## reaction Mo(N(CH3)2)4* → Mo(N(CH3)2)3* + N(CH3)2* on Mo(110) precovered with 9.1 NH per nm², lateral cell area: 1.75 nm²
r2SCAN+rVV10//rev-vdW-DF2 results
remark: the same calculation in rev-vdW-DF2 missed its lab check on clean surfaces' barriers; the barrier may be too high, as the path starts above the reactants' lowest state; the layer rearranges into a higher form than its reference, and a lower one may exist
energy of the transition state relative to the gas-phase reactant: -1.16 eV
energy of the transition state less that on the clean surface, both relative to the gas: 3.19 eV